Computed values

HISS predicts that a regular Si-N bond near the interface of Si3N4 on the polar faces of GaN (1.1 Å into the amorphous Si3N4 from interface 2, the N face, (000-1), of GaN against Si3N4, total charge 0, reaction: Si-N + H2O → Si-OH + H-N) (remark: one path at one site in one model; the bonds that change differ from those named; an end point may not be fully relaxed; may include a change elsewhere in the stack; a higher saddle may be missing; more than one step, with one saddle converged; not checked against measurements) has a forward energy barrier of 1.61 eV. HSE06 predicts that trivalent Si center back-bonded to two Si atoms and one O atom near the interface of Si(001)/SiO2/HfO2 (0.5 Å into the Si from interface 4, the lower (001) face of Si against SiO2, total charge 0, reaction: Si• + H2O → Si-OH + H) (remark: one path at one site in one model; the molecule starts bonded to another atom; the released atom ends up bonded, not free; not checked against measurements) has a forward energy barrier of 1.48 eV and an energy difference between final and initial states, E_f − E_i of -0.13 eV. HISS gives O-vacancy defect near the interface of an amorphous Al2O3 film on amorphous SiO2 (0.6 Å into the amorphous Al2O3 from interface 1, total charge +1, reaction: H in the O vacancy → the vacancy + H on a nearby anion) (remark: one path at one site in one model; not checked against measurements) a forward energy barrier of 2.25 eV, a reverse activation energy of 0.49 eV and an energy difference between final and initial states, E_f − E_i of 1.76 eV. r²SCAN predicts that regular silicon-oxygen bond near the interface of amorphous SiO2 on amorphous InGaZnO4 (0.1 Å into the amorphous InGaZnO4 from interface 2, total charge 0, reaction: Si-O + H2O → Si-OH + H-O) (remark: one path at one site in one model; not checked against measurements) has a forward energy barrier of 1.55 eV. r²SCAN predicts that a C DB (C3≡C•, central C on a top-layer Si site) near the SiO2/4H-SiC interface (polar faces, model 4) (0.9 Å into the 4H-SiC from interface 1, the Si face, (0001), of 4H-SiC against SiO2, total charge 0, reaction: C-H → bare C + H in a nearby bond) (remark: one path at one site in one model; the same calculation in HSE06 missed its lab check) has a forward energy barrier of 4.57 eV. HSE06 predicts that O-vacancy defect near the interface of an amorphous HfO2 film on amorphous InGaZn4O7 (0.8 Å into the amorphous HfO2 from interface 2, total charge +2, reaction: H in the O vacancy + H on a nearby anion → the vacancy + H2) (remark: one path at one site in one model; the reactants have a lower arrangement; not checked against measurements) has a forward energy barrier of 0.24 eV. HSE06 predicts that V_O near the interface of orthorhombic Hf0.5Zr0.5O2 with its (100) face on amorphous SiO2 (5.0 Å into the amorphous SiO2 from interface 1, total charge +1, reaction: Si-H-Si → Si-Si + H on a nearby anion) (remark: one path at one site in one model; not checked against measurements) has a forward energy barrier of 1.49 eV. r²SCAN predicts that an O vacancy near the interface of nitrided SiO2 on Si(001) (1.1 Å into the Si from interface 1, total charge 0, reaction: Si-Si + H2 → Si-H + H-Si) (remark: one path at one site in one model; not checked against measurements) has a forward energy barrier of 1.80 eV, a reverse activation energy of 1.61 eV and an energy difference between final and initial states, E_f − E_i of 0.20 eV. HSE06 gives a regular O atom near the interface of amorphous Al2O3 on amorphous InGaZnO4 (1.2 Å into the amorphous Al2O3 from interface 1, total charge +1, reaction: O-H → H on another O, sought towards the channel's middle) (remark: one path at one site in one model; not checked against measurements) a forward energy barrier of 0.29 eV. HISS gives a regular O atom near the interface of amorphous Al2O3 on ZnO(11-20) (2.3 Å into the amorphous Al2O3 from interface 2, total charge +1, reaction: O-H → H on another O, sought towards the channel's middle) (remark: one path at one site in one model; an end point may not be fully relaxed; not checked against measurements) a forward energy barrier of 0.46 eV, a reverse activation energy of 0.56 eV and an energy difference between final and initial states, E_f − E_i of -0.10 eV. HSE06+D3(BJ) gives an S vacancy near the interface of amorphous HfO2 on monolayer WS2 (1.5 Å into the monolayer WS2 from interface 1, total charge 0, reaction: the S vacancy + H2 → 2 H on its cations) (remark: one path at one site in one model; not checked against measurements) a forward energy barrier of 0.57 eV, a reverse activation energy of 1.26 eV and an energy difference between final and initial states, E_f − E_i of -0.69 eV. HISS predicts that near-interface regular oxygen atom, a-HfO2 on a-InGaZnO4 (0.7 Å into the amorphous InGaZnO4 from interface 1, total charge +1, reaction: O-H → H on another O, sought towards the channel's middle) (remark: one path at one site in one model; not checked against measurements) has a forward energy barrier of 0.79 eV, a reverse activation energy of 0.77 eV and an energy difference between final and initial states, E_f − E_i of 0.02 eV. r2SCAN+rVV10 predicts that a regular Ge-Ge bond near the Ge(001)/GeO2 interface (nitrided GeO2) (1.1 Å into the Ge from interface 2, total charge 0, reaction: among the atoms of Ge-Ge + HF, a step that breaks Ge-Ge and F-H and forms Ge-H, Ge-H and Ge-F) (remark: one path at one site in one model; a more direct path may be much lower; not checked against measurements) has a forward energy barrier of 1.70 eV and a reverse activation energy of 1.14 eV. r2SCAN+rVV10 gives a •N≡Ga3 center near the SiO2 interface with polar GaN surfaces (0.9 Å into the GaN from interface 2, the N face, (000-1), of GaN against SiO2, total charge 0, reaction: N• + H2 → N-H + H) (remark: one path at one site in one model; a higher saddle may be missing; not checked against measurements) a forward energy barrier of 1.11 eV and a reverse activation energy of 1.49 eV. HSE06+D3(BJ) gives an O vacancy near the interface of amorphous SiO2 on monolayer MoS2 (2.5 Å into the amorphous SiO2 from interface 1, total charge 0, reaction: Si-Si + H2O → Si-OH + H-Si) (remark: one path at one site in one model; the reactants have a lower arrangement; not checked against measurements) a forward energy barrier of 1.05 eV and an energy difference between final and initial states, E_f − E_i of -2.26 eV. r2SCAN+rVV10 gives a regular arsenic-arsenic bond near the interface of Al2O3 with the arsenic-terminated (001) face of In0.5Ga0.5As (1.2 Å into the In0.5Ga0.5As from interface 1, the upper As-terminated (001) face of In0.5Ga0.5As against Al2O3, total charge 0, reaction: among the atoms of As-As + HF, a step that breaks As-As, Al-O and F-H and forms As-As, As-H, Al-F and Al-F) (remark: one path at one site in one model; a more direct path may be much lower; an end point may not be fully relaxed; the path dips below its start; not checked against measurements) a forward energy barrier of 0.30 eV. r²SCAN predicts that O-vacancy defect near the interface of an amorphous HfO2 film on amorphous InGa3Zn2O8 (1.4 Å into the amorphous InGa3Zn2O8 from interface 1, total charge +2, reaction: H in the O vacancy + H on a nearby anion → the vacancy + H2) (remark: one path at one site in one model; not checked against measurements) has a forward energy barrier of 0.74 eV, a reverse activation energy of 0.73 eV and an energy difference between final and initial states, E_f − E_i of 0.01 eV. r²SCAN gives a regular O atom near the interface of amorphous HfO2 on amorphous In3GaZn2O8 (2.0 Å into the amorphous HfO2 from interface 1, total charge +1, reaction: O-H → H on another O, sought towards the channel's middle) (remark: one path at one site in one model; not checked against measurements) a forward energy barrier of 1.14 eV. RPBE gives an N(Si)2 dangling-bond defect near the interfaces of Si3N4 with the polar faces of Al0.25Ga0.75N (4.8 Å into the amorphous Si3N4 from interface 2, the N face, (000-1), of Al0.25Ga0.75N against Si3N4, total charge 0, reaction: N• + H2 → N-H + H) (remark: one path at one site in one model; not checked against measurements) a forward energy barrier of 0.01 eV, a reverse activation energy of 0.26 eV and an energy difference between final and initial states, E_f − E_i of -0.25 eV. HISS predicts that a Si dangling bond (backed by three Si, a centre of the Pb family) near the interface of Si2N2O on Si(001) (0.8 Å into the Si from interface 1, total charge 0, reaction: Si-H + HF → Si-F + H2) (remark: one path at one site in one model; an end point may not be fully relaxed; more than one step, with one saddle converged; the path dips below its start; not checked against measurements) has a forward energy barrier of 0.50 eV. HSE06 gives a Ga dangling bond with two As and one O back-bond near the Al2O3/Ga-terminated GaAs(001) interface (0.5 Å into the GaAs from interface 2, the lower cation-terminated (001) face of GaAs against Al2O3, total charge 0, reaction: Ga-H → bare Ga + H in a nearby bond) (remark: one path at one site in one model; not checked against measurements) a forward energy barrier of 2.53 eV, a reverse activation energy of 0.22 eV and an energy difference between final and initial states, E_f − E_i of 2.31 eV. HISS gives a regular O atom near the interface of amorphous Al2O3 on bixbyite In2O3(001) (1.2 Å into the amorphous Al2O3 from interface 1, total charge +1, reaction: O-H → H on another O, sought towards the channel's middle) (remark: one path at one site in one model; not checked against measurements) a forward energy barrier of 1.30 eV. RPBE predicts that a Si dangling bond (backed by two Si and one Ge, a centre of the Pb family) near the interface of SiO2 on biaxially strained Si0.75Ge0.25(001) (in-plane lattice constant of Si) (0.9 Å into the Si0.75Ge0.25 from interface 1, total charge 0, reaction: Si-H + HCl → Si-Cl + H2) (remark: one path at one site in one model; not checked against measurements) has a forward energy barrier of 0.81 eV, a reverse activation energy of 1.65 eV and an energy difference between final and initial states, E_f − E_i of -0.84 eV. HSE06 gives a regular Ga-O bond near the interface of Al2O3 on GaN(0001) (0.1 Å into the amorphous Al2O3 from interface 1, the Ga face, (0001), of GaN against Al2O3, total charge 0, reaction: Ga-O + H2 → Ga-H + H-O) (remark: one path at one site in one model; not checked against measurements) a forward energy barrier of 0.83 eV, a reverse activation energy of 0.35 eV and an energy difference between final and initial states, E_f − E_i of 0.48 eV. HSE06 gives regular gallium-oxygen bond near the interface of amorphous Al2O3 on amorphous InGa3Zn2O8 (1.3 Å into the amorphous Al2O3 from interface 1, total charge 0, reaction: among the atoms of Ga-O + H2, a step that breaks H-H and forms O-H and Al-H) (remark: one path at one site in one model; a more direct path may be much lower; a higher saddle may be missing; not checked against measurements) a forward energy barrier of 1.41 eV and a reverse activation energy of 0.51 eV. r2SCAN+rVV10 gives a Si3≡Si• dangling bond near the Al2O3/Si(001) interface (0.9 Å into the Si from interface 1, the upper (001) face of Si against Al2O3, total charge 0, reaction: Si• + HF → Si-F + H) (remark: one path at one site in one model; the start was held apart, and is no minimum; the released atom ends up bonded, not free; more than one step, with one saddle converged; the path dips below its start; not checked against measurements) a forward energy barrier of 0.51 eV. HISS predicts that an O vacancy near the interface of amorphous Al2O3 on amorphous InGaZn4O7 (2.6 Å into the amorphous InGaZn4O7 from interface 2, total charge 0, reaction: the O vacancy + H2 → 2 H on its cations) (remark: one path at one site in one model; the start differs between HSE06 and r2SCAN; not checked against measurements) has a forward energy barrier of 1.35 eV and an energy difference between final and initial states, E_f − E_i of -0.20 eV. HSE06 predicts that a regular Si-Si bond near the interface of Si4O5N2 on Si(001) (1.0 Å into the Si from interface 1, total charge 0, reaction: among the atoms of Si-Si + HCl, a step that breaks Si-Si and Cl-H and forms Si-H, Si-Cl and Si-H) (remark: one path at one site in one model; a more direct path may be much lower; not checked against measurements) has a forward energy barrier of 1.24 eV and a reverse activation energy of 0.89 eV. r²SCAN gives a near-interface Si dangling bond backed by three C, Al2O3 on 4H-SiC(0001) (0.8 Å into the 4H-SiC from interface 1, the Si face, (0001), of 4H-SiC against Al2O3, total charge 0, reaction: Si-H → bare Si + H in a nearby bond) (remark: one path at one site in one model; the bonds that change differ from those named; the same calculation in HSE06 missed its lab check) a forward energy barrier of 4.22 eV, a reverse activation energy of 0.38 eV and an energy difference between final and initial states, E_f − E_i of 3.84 eV. r2SCAN+rVV10 predicts that regular indium-oxygen bond near the interface of amorphous Al2O3 on amorphous In3GaZn2O8 (1.7 Å into the amorphous In3GaZn2O8 from interface 1, total charge 0, reaction: In-O + H2 → In-H + H-O) (remark: one path at one site in one model; may include a change elsewhere in the stack; not checked against measurements) has a forward energy barrier of 0.52 eV. RPBE predicts that a Si3≡Si• dangling bond near the HfO2/Si(001) interface (0.7 Å into the Si from interface 2, the lower (001) face of Si against HfO2, total charge 0, reaction: Si• + HCl → Si-Cl + H) (remark: one path at one site in one model; the released atom ends up bonded, not free; not checked against measurements) has a forward energy barrier of 0.00 eV. r2SCAN+rVV10 predicts that an N dangling bond (backed by two Ga and one Al) near the interface of SiO2 on the polar faces of Al0.25Ga0.75N (0.8 Å into the Al0.25Ga0.75N from interface 2, the N face, (000-1), of Al0.25Ga0.75N against SiO2, total charge 0, reaction: N• + H2 → N-H + H) (remark: one path at one site in one model; the start is hardly a minimum; the reactants have a lower arrangement; not checked against measurements) has a forward energy barrier of 0.01 eV and an energy difference between final and initial states, E_f − E_i of -0.69 eV.